First-principles data

Compound; Symmetry; Case; Method; Ionisation energy [eV]
monoclinic InGaAl2O6(001); No. 15; film thickness 5.2 Å; DFT (r2SCAN); 6.92